First-principles data

We ran DD-PBE0 on r2SCAN geometries on an extra Ti atom in amorphous In2O3 (charge +4, mean over cells) (remark: not checked against measurements; a learned potential made the glass; may be too low, as a lower state was found; a lower path may be missing) and found that its Em for migration 10 Å away from the lowest-energy site is 2.90 eV.
We ran r2SCAN on an extra Ni atom in densified amorphous SiO2 (charge 0, mean over cells) (remark: not checked against measurements; the glass is a bond-switching model; an electronic state is unsure) and found that its Em for migration 10 Å away from the lowest-energy site is 1.84 eV.